Simulation summary

We ran r²SCAN on Sr2HgB2O6 in R-3m (-3% biaxial strain in the (0001) plane) (remark: doubtful) and found that its m_h* (harmonic average over directions) is 1.224 m0.

When cinnabar-type HgSe is calculated with HSE06, the computed E_g^dir is 1.120 eV. In experiments on HgSe (F-43m), the band gap is 0.0 eV (zero-gap material).

We ran r2SCAN+rVV10 on the lead beryllium sulfide PbBeS2 in I4/mcm and found that its mean atomic volume is 19.0 A^3/atom.

When Co3NiSi8 in Cmmm (+1% uniaxial strain along [100]) is calculated with PBE, the DOS within ~0.4 eV of E_F is 0.282 states/eV per atom, the E_strain is 0.685 meV/atom and the axial stress under uniaxial loading (tensile positive) is 1.915 GPa.

When GeSi2O6 in C222 (uniaxial strain ∥ [010]: +3%, transverse dimensions constant) is calculated with PBEsol, the ⟨d_NN⟩ is 1.639 Å, the minimum first-shell distance around Ge is 1.745 Å and the maximum first-shell bond length around germanium is 1.745 Å.

When HgZn2SeTe2 in P3m1 ((10-10) biaxial strain, ε = +3%) is calculated with Stillinger-Weber (force field) (remark: without LO-TO splitting), the maximum zone-center phonon frequency (no LO-TO splitting) is 285 cm⁻¹.

We ran PBEsol on SnSiO4 in P63mc (remark: doubtful) and found that its heat of formation is -2.04 eV atom⁻¹.

When a 2D sheet of NbSSe (under an in-plane biaxial strain of +1.5%) is calculated with r²SCAN, the DOS within ~0.2 eV of E_F is 0.973 states/eV per atom, the E_strain is 6.231 meV/atom and the average in-plane stress (tensile positive) is 1.971 N/m.